First-principles data

Within PBEsol, monoclinic La4S2TeSeH4 [#12] is found to have a calculated band gap of 1.69 eV. monoclinic SnGeSe4 [#12] was studied in BEEF-vdW, where its calculated band gap equals 0.16 eV. tetragonal NbRh2Sn [#139] was studied in optPBE-vdW, where its calculated band gap equals 0.00 eV. trigonal Hf6N2O [#162] (at 2.5 GPa) was studied in AM05, where its calculated band gap equals 0.00 eV. CdMgS2 [Pmn21] (-2.4% uniaxial strain along [001]) was studied in HSE06, where its calculated band gap equals 3.08 eV. Within mBEEF, Mg2HgO3 [R-3m] is found to have a calculated band gap of 2.16 eV. trigonal In6PAs5 [#156] was studied in HSE06, where its calculated band gap equals 0.56 eV. tetragonal IrWO4 [#109] was studied in HSE12s (remark: doubtful), where its calculated band gap equals 1.33 eV. Within HSE06, rhombohedral CdZn6Te7 [#160] is found to have a calculated band gap of 1.93 eV. MgNbRuNi [F-43m] was studied in HSEsol, where its calculated band gap equals 0.00 eV. Within QSGW, B3 beryllium sulfide is found to have a calculated band gap of 4.86 eV. As measured, it has a band gap of 5.5 eV. rhombohedral ScAlN2 [#166] was studied in GAM, where its calculated band gap equals 0.66 eV. tetragonal Ti2HfNi [#123] was studied in LDA, where its calculated band gap equals 0.00 eV. Zn3Ru [P63/mmc] was studied in PBEsol+SOC, where its calculated band gap equals 0.00 eV. trigonal GaAlAsSb [#156] was studied in HSE06, where its calculated band gap equals 0.47 eV. Within LDA+SOC, VAl2F4 [I4/mmm] is found to have a calculated band gap of 0.00 eV. Within BLYP, Rh3CuNi4 [P4/mmm] is found to have a calculated band gap of 0.00 eV. Within HSE06, monoclinic CaBiS3 [#12] (on the lattice of CaBiSe3) (remark: doubtful: it relaxed to a cell whose proportions differ from the given one's by over 8%) is found to have a calculated band gap of 2.24 eV. orthorhombic Hf2PbGeO8 [#35] was studied in HSE03, where its calculated band gap equals 2.65 eV. Within GW (G₀W₀@r2SCAN), tetragonal SrMg2Bi2 [#139] (+2% biaxial strain in the (001) plane) (remark: doubtful: the step to a band edge, which was taken from another method's bands, may not hold here) is found to have a calculated band gap of 0.35 eV. β-cristobalite SiO2 [I-42d] (+4.5% biaxial strain in the (110) plane, other dimensions held) was studied in GW (G₀W₀@PBE), where its calculated band gap equals 8.48 eV. In experiments on unstrained SiO2 (amorphous), the band gap is 9.1 eV. Within HSE06, orthorhombic Y4Se3S3 [#26] is found to have a calculated band gap of 1.42 eV. Within rev-vdW-DF2, tetragonal molybdenum disilicide (MoSi2) [#123] is found to have a calculated band gap of 0.00 eV. Within HSEsol, Zn2GeTe4 [I-4] is found to have a calculated band gap of 0.94 eV.